First-principles data

Si(100)-(2×1):H with one H bonded to each Si of every dimer, band of the Mo-N stretch of N bonded to two C and Mo (mixed with the skeletal bend at Mo bonded to three N and Si; symmetric N-C stretch of CH3 bonded to N; one mode per cell) at the reacting site after the step Si-H* + Mo(NtBu)2(NMe2)2 → Si-Mo(NtBu)2(NMe2)* + HNMe2, 1.2 nm² cell
functional: GGA-PBEsol
remark: not checked against measurements; the product may have lower forms; rough, from few k-points
infrared intensity per cell, sum of the two in-plane polarizations: 29 km/mol